We ran r2SCAN on a Σ3(111) grain boundary in W with its roomy atom taken out and its tight atom taken out and found that its GB segregation energy E$_{seg}$ per defect is -3.42 eV, its grain-boundary energy γ$_{GB}$ is 2.70 J m-2, its excess volume is 0.325 Å and its specific GB resistivity γ is 1.275 fΩ m². We ran HSE06 (VASP) on O/Hf(0001) (ε = +1.5%) and found that its E$_{ad}$ of O at 1/4 ML coverage is -6.54 eV. When Sn for Si in plane 3 (site 1, with 2 Ge and 2 Si as neighbours) at a contact of amorphous Ti0.50(Si,Ge)0.50 on Si0.5Ge0.5, sample 15 is calculated with HSE06+SOC, the bulk-to-site segregation energy is 0.0954 eV and the ΔSBH for electrons is -0.0609 eV. When Sb at film void site 3 (neighbors Ti ×4, Ge ×3, Si ×3) in a-Ti$_{0.50}$(Si,Ge)0.50/Si$_{0.5}$Ge$_{0.5}$ contact stack sample #17 is calculated with a tunnelling model on HSE06+SOC, the log₁₀(ρ$_{c}$ in Ω·cm²) is -8.81. When sample 11 of the Si/amorphous Ti$_{0.50}$Si$_{0.50}$ junction with Si replaced by Se at site 8 of the film (neighbour shell of 7 Ti and 2 Si) is calculated with r²SCAN (VASP, relaxed), the bulk-to-site segregation energy is -0.967 eV, the ΔSBH for electrons is 0.00723 eV and the V$_{doped}$ − V$_{undoped}$ is 2.91 Å3. When O hopping along O-Si⁴⁺-CH2(for O) at a Si(001)/SiO2 interface, model B (around 9: Si-O-Si 137° and 151°) is calculated with PET-MAD (a learned potential), the net energy change on hopping is -3.71 eV and the hopping barrier is 0.712 eV. We ran MP2 (PySCF, basis: jun-cc-pV(Q+d)Z) on the loss of COF$_{2}$ from H$_{3}$Si–OCF$_{3}$ and found that its energy barrier is 1.398 eV and its E(products) − E(reactants) is -0.159 eV. When P substituting for Ge in plane 2 (site 3, 2 Ge and 2 Si neighbors) at the a-Ti$_{0.50}$(Si,Ge)0.50/Si$_{0.5}$Ge$_{0.5}$ interface, sample 1 is calculated with PET-MAD (a learned potential, unrelaxed), the bulk-to-site segregation energy is 0.0144 eV. When O* on the Re(0001)-supported Mo monolayer with -1.5% applied strain is calculated with PET-MAD (a learned potential), the E$_{ad}$ of O at 1/4 ML coverage is -5.64 eV, the E$_{ads}$(O) from 1/4 to 1/2 ML is -4.94 eV, the energy of adsorption of additional oxygen from 1/2 up to 1 monolayer coverage is -4.46 eV and the vertical vibrational frequency of oxygen at a coverage of 1/4 monolayer is 551 cm^-1. When O$_{2}$ on Ir(111) capped with one atomic layer of Rh at 1/4 ML O coverage is calculated with r²SCAN (our DFT code), the dissociation barrier of O$_{2}$ is 0.00 eV, the O$_{2}$ adsorption energy (dissociative) is -3.16 eV and the work function of the surface without the incoming O$_{2}$ is 5.77 eV. We ran HSE06 (our DFT code, free layers: 2, k points: 12, layers: 4) on O/Al/Re/Al(111) (remark: may be unconverged) and found that its work function change at 1/4 ML is 0.61 eV. When a (20$\bar{2}$1) GB in ruthenium decorated with O in void 1, H in void 3 and Cl in place of the loosely packed Ru atom is calculated with PET-MAD (a learned potential, grain ang: 16, relaxed ang: 12), the GB segregation energy E$_{seg}$ per defect is -0.985 eV and the excess volume is 1.09 Å. We ran PET-MAD (a learned potential, unrelaxed) on B substituting for Si in the film (site 1, 2 Ge and 2 Si neighbors) of the amorphous Ti$_{0.33}$(Si,Ge)0.67/Si$_{0.5}$Ge$_{0.5}$ contact (sample 3) and found that its bulk-to-site segregation energy is 0.102 eV. When I hopping along Si³⁺-Si³⁺-O in amorphous SiO2 with an oxygen vacancy (entry 3: Si-Si 2.32 Å, Si-O-Si 119°) is calculated with PET-MAD (a learned potential), the formation energy with respect to the atom in crystalline silicon is -2.93 eV and the hopping barrier is 3.48 eV. We ran the mean of r²SCAN and BEEF-vdW on oxygen on Ru(0001) at +1% strain and found that its E$_{ad}$ of O at 1/4 ML coverage is -2.93 eV, its E$_{ads}$(O) from 1/4 to 1/2 ML is -2.29 eV, its energy of adsorption of additional oxygen from 1/2 up to 1 monolayer coverage is -1.75 eV, its work function change at 1/4 ML is 0.25 eV, its vertical vibrational frequency of oxygen at a coverage of 1/4 monolayer is 466 cm^-1 and its energy to exchange the top two layers with adsorbed oxygen is 0.00 eV per atom. We ran HSE06 (VASP, on a learned potential's structure) on Mg hopping along O-Si⁴⁺-O in amorphous SiO2, model E (around 50: Si-O-Si 125° and 131°) and found that its formation energy with respect to the atom in crystalline silicon is 0.304 eV and its hopping barrier is 0.535 eV. When the Mo Σ3(110) twist GB with substitutional S at the open site is calculated with LDA (SIESTA, on a learned potential's structure, single-ζ), the specific GB resistivity γ is 0.8662 fΩ m². We ran PET-MAD (a learned potential) on oxygen on Al(111) at +6% strain and found that its E$_{ad}$ of O at 1/4 ML coverage is -5.40 eV, its E$_{ads}$(O) from 1/4 to 1/2 ML is -5.84 eV, its energy of adsorption of additional oxygen from 1/2 up to 1 monolayer coverage is -6.40 eV and its vertical vibrational frequency of oxygen at a coverage of 1/4 monolayer is 352 cm^-1. When a Σ = 19 (331) copper grain boundary with a substitutional sulfur solute on the compact site is calculated with r2SCAN, the GB segregation energy E$_{seg}$ per defect is -0.615 eV, the grain-boundary energy γ$_{GB}$ is 0.208 J m-2, the excess volume is 1.23 Å and the specific GB resistivity γ is 0.9142 fΩ m². When Pb migration along the O–Ge–O path (Ge substituting for Si⁴⁺) at the Si(111)/SiO$_{2}$ interface (model A, around site 1, Si–O–Si angles of 117° and 117°) is calculated with HSE06, the formation energy with respect to the atom in crystalline silicon is 0.696 eV and the net energy change on hopping is 0.581 eV. We ran PET-MAD (a learned potential) on a Σ3(111) grain boundary in Rh with Cl for its roomy atom and Cl for its tight atom, in a 3-fold cell and found that its GB segregation energy E$_{seg}$ per defect is -0.832 eV, its grain-boundary energy γ$_{GB}$ is -1.39 J m-2 and its excess volume is 2.77 Å. When O$_{2}$ on Nb(110) precovered with 1/2 ML O is calculated with r²SCAN (our DFT code), the dissociation barrier of O$_{2}$ is 0.00 eV, the O$_{2}$ adsorption energy (dissociative) is -8.56 eV and the work function of the surface without the incoming O$_{2}$ is 4.83 eV. When the insertion of BF into H3Si-SiH2SiH3 is calculated with MP2 (Psi4), the ΔE‡_ins is 92.35 kJ/mol, the net energy change from reactants to products is -147.97 kJ/mol and the singlet–triplet gap of the inserting species is 320.09 kJ/mol. We ran PET-MAD (a learned potential) on a Σ5(310) grain boundary in Rh with O in hole 1 and found that its GB segregation energy E$_{seg}$ per defect is -0.906 eV and its excess volume is 0.580 Å.